DFT results

formula, space group, case, method, remark, ΔEf [eV]
Ta5Al3, Fmmm, "neutral Ta vacancy (11-fold site), 32-atom cell, Al-rich", rev-vdW-DF2, doubtful: it includes the strain energy of another functional's geometry, 2.50